{"formula": "surface obtained by adding 21.2 F atoms per nm² to bare W(110)", "case": "recoil ejection of F from the surface, T = 0 K, cell area A = 0.85 nm², E_recoil = 6.779 eV, outward and ⊥ surface, outermost F bound to 1 surface W, single trajectory", "xc": "r2SCAN molecular dynamics", "normal translational energy E_n of F at time 6.86 fs [eV]": 4.81, "normal translational energy E_n of F at time 15.55 fs [eV]": 2.73, "normal translational energy E_n of F at time 27.18 fs [eV]": 1.53, "normal translational energy E_n of F at time 39.39 fs [eV]": 1.09, "normal translational energy E_n of F at time 56.79 fs [eV]": 0.79}